Simulation summary

When a neutral Se vacancy in Ca$_4$Cd$_2$As$_2$Se$_3$ (P$\bar{3}$m1, trigonal) is calculated with r2SCAN+rVV10, the change of the net moment by a vacancy is 0.00 μB.

We ran r2SCAN on a neutral N vacancy in Li$_5$CoN$_3$ (C222$_1$, orthorhombic) and found that its change of the net moment by a vacancy is 0.35 μB.

We ran r2SCAN+rVV10 on a neutral Se vacancy in Sr$_3$Sn$_2$Se$_5$ (P1, triclinic) and found that its change of the net moment by a vacancy is 0.00 μB.

We ran r2SCAN on a neutral O vacancy in K$_{24}$Ir$_8$O$_{33}$ (Fmm2, orthorhombic) and found that its change of the net moment by a vacancy is 0.00 μB.

We ran r2SCAN+rVV10 on a neutral Cd vacancy in Cd$_3$Zn$_7$Cl$_{16}$ (P2$_1$/m, monoclinic) and found that its change of the net moment by a vacancy is 0.00 μB.

When a neutral O vacancy in Cd$_{10}$Ga$_3$O$_{16}$ (R$\bar{3}$m, rhombohedral) is calculated with r2SCAN, the change of the net moment by a vacancy is -2.08 μB.

When a neutral Ga vacancy in Ta8CoPt7Ga8 (F-43m) is calculated with r2SCAN, the change of the net moment by a vacancy is 0.00 μB.

We ran r2SCAN+rVV10 on a neutral cadmium vacancy defect in Cd4TeSeS2 (I-42m) and found that its change of the net moment by a vacancy is 0.00 μB.

We ran r2SCAN on a neutral Ni vacancy in Ti6Ni17Si7 (I4mm) and found that its change of the net moment by a vacancy is 0.00 μB.

When a neutral Fe vacancy in FeIr$_8$ (I4/mmm, tetragonal) is calculated with r2SCAN, the change of the net moment by a vacancy is -3.62 μB.

We ran r2SCAN on a neutral O vacancy in Ni$_8$Ti$_7$TaO$_{24}$ (R3, rhombohedral) and found that its change of the net moment by a vacancy is 0.00 μB.

When a neutral Zr vacancy in Zr$_5$AgIn$_2$ (Cmmm, orthorhombic) is calculated with r2SCAN, the change of the net moment by a vacancy is 0.00 μB.

When a neutral O vacancy in Ni5Ta3O12 (R3c) is calculated with r2SCAN, the change of the net moment by a vacancy is 0.00 μB.

We ran r2SCAN on a neutral S vacancy in NaCa$_3$SiS$_3$ (I$\bar{4}$3m, cubic) and found that its change of the net moment by a vacancy is 0.00 μB.

When a neutral Se vacancy in Ca4As2Se (I-42d) is calculated with r2SCAN, the change of the net moment by a vacancy is 0.00 μB.

When a neutral Se vacancy in Ba$_2$AlSe$_3$ (C2/m, monoclinic) is calculated with r2SCAN+rVV10, the change of the net moment by a vacancy is 0.00 μB.

When a neutral Cd vacancy in Cd2SnSiAs4 (I-4) is calculated with r2SCAN+rVV10, the change of the net moment by a vacancy is 0.00 μB.

We ran r2SCAN on a neutral Mg vacancy in Mg$_2$Pd$_6$B (P6$_3$mc, hexagonal) and found that its change of the net moment by a vacancy is 0.00 μB.

We ran r2SCAN on a neutral Zn vacancy in Ag$_3$PbZn$_4$In(AsO$_4$)$_6$ (C2, monoclinic) (remark: unsure) and found that its change of the net moment by a vacancy is 0.00 μB.

When a neutral Cu vacancy in BaCuInS$_3$ (Cmcm, orthorhombic) is calculated with r2SCAN, the change of the net moment by a vacancy is 0.92 μB.

We ran r2SCAN+rVV10 on a neutral N vacancy in Mg$_2$ZrN$_2$ (P$\bar{3}$m1, trigonal) and found that its change of the net moment by a vacancy is 0.00 μB.

We ran r2SCAN on a neutral N vacancy in AlTa$_2$N$_3$ (P6$_3$/mmc, hexagonal) and found that its change of the net moment by a vacancy is 0.00 μB.

When a neutral Hg vacancy in BaHgSe$_2$ (Pca2$_1$, orthorhombic) is calculated with r2SCAN+rVV10, the change of the net moment by a vacancy is 0.00 μB.

When a neutral Te vacancy in Ba$_4$As$_2$Te (Pnma, orthorhombic) is calculated with r2SCAN+rVV10, the change of the net moment by a vacancy is 0.00 μB.